DFT results

At the PBEsol ΔSCF on r²SCAN+rVV10 geometries level, a surface Al atom (bonded to 3 O and F; 1.7 Å below the adsorbate-free surface's top heavy atom) beside reacted InMe3 (split into C2H6In (on F) and CH3 (on Al)) on amorphous Al2O3 surface at a coverage of 7.2 F atoms per nm² (coverage 0.90 per nm²) (remark: its lab check passed, but had no case like this; one small patch, and a learned potential made the glass; the surface is metastable, as it has a lower form; other products may be lower) shows a core-level Al 2p3/2 binding-energy shift (relative to the substrate's own line) of -0.61 eV.
According to r²SCAN ΔSCF on r²SCAN+rVV10 geometries, a surface Al atom (bonded to 6 Ni and 3 Al, and to N of the adsorbate; 0.2 Å above the adsorbate-free surface's top heavy atom) beside intact adsorbed SiH3(NMe2) on clean NiAl(110) (coverage 1.08 per nm²) (remark: its lab check passed, but had no case like this) has a core-level Al 2p3/2 binding-energy shift (relative to the substrate's own line) of 0.42 eV, an initial-state part of the Al 2p3/2 shift (relative to the substrate's own line) of 0.49 eV and a final-state (screening) part of the Al 2p3/2 shift (relative to the substrate's own line) of -0.07 eV.
According to r²SCAN ΔSCF on r²SCAN+rVV10 geometries, a surface Al atom (bonded to 4 N; 2.4 Å below the surface's top heavy atom; one of 6 alike) of AlN(10-10), with one F on each top Al and one H on each top N (remark: its lab check passed, but had no case like this) has a core-level Al 2p3/2 binding-energy shift (relative to the substrate's own line) of 0.21 eV, an initial-state part of the Al 2p3/2 shift (relative to the substrate's own line) of -0.01 eV and a final-state (screening) part of the Al 2p3/2 shift (relative to the substrate's own line) of 0.22 eV.
At the r²SCAN ΔSCF on r²SCAN+rVV10 geometries level, a surface Al atom (bonded to 6 Ru and 3 Al, and to F of the adsorbate; level with the adsorbate-free surface's top heavy atom) beside reacted SiF4 (split into F3Si (on Ru) and F (on Al and Ru)) on bare RuAl(110) (coverage 1.00 per nm²) (remark: its lab check passed, but had no case like this; other products may be lower) shows a core-level Al 2p3/2 binding-energy shift (relative to the substrate's own line) of 0.78 eV, an initial-state part of the Al 2p3/2 shift (relative to the substrate's own line) of 0.70 eV and a final-state (screening) part of the Al 2p3/2 shift (relative to the substrate's own line) of 0.08 eV.